Computed values

| crystal | symmetry | method | remark | energy of mixing from YAlI and YFeI in the P-3m1 structure [meV/atom] |
|---|---|---|---|---|
| monoclinic FeAl$_3$Y$_4$I$_4$ | Cm, no. 8 | SevenNet-0 (machine-learned potential) | doubtful: it includes the strain energy of another functional's geometry | -6.198 |
| monoclinic FeAlY$_2$I$_2$ | Cm, no. 8 | r²SCAN+D3(BJ) | doubtful: it includes the strain energy of another functional's geometry | 51.93 |